Computed values

crystal	space group	theory	longitudinal speed of sound in a polycrystal [km/s]	transverse speed of sound in a polycrystal [km/s]	elastic Debye temperature [K]
lutetium mononitride	Fm-3m	PET-OMAD-S (machine-learned potential)	5.269	3.390	475.2